Simulation summary

BN [F-43m], C on B's site next to C on B's site, charge -1, spin 1/2, about C1 symmetry, nucleus: B with 4 N at 1.49 to 1.59 Å, 2.81 Å from the atom with the most spin; PBEsol on HSE06 geometries (remark: this charge is never the stable one); a_iso(¹¹B): -6.26 MHz; dipolar hyperfine coupling T of ¹¹B (A∥ = a_iso + 2T): 1.30 MHz; e²qQ/h for ¹¹B: -0.76 MHz; net unpaired spin inside the atomic Voronoi polyhedron: 0.007 electrons